r2SCAN+rVV10 run on adsorbate-free Ta (110) facet, surface Ta atom (bonded to H and 10 Ta, and to C and N of the adsorbate; 0.1 Å above the adsorbate-free surface's top heavy atom) beside reacted SiMe2(NMe2)2 (split into C4H12NSi (on Ta), C2H5N (on Ta) and H (on Ta)), surface concentration Γ = 0.81 nm⁻² (remark: other products may be lower) finished: bond length Ta-H = 2.17 Å, shortest bond length Ta-Ta = 2.80 Å, longest bond length Ta-Ta = 3.43 Å, bond length Ta-C (to the adsorbate) = 2.21 Å, bond length Ta-N (to the adsorbate) = 2.57 Å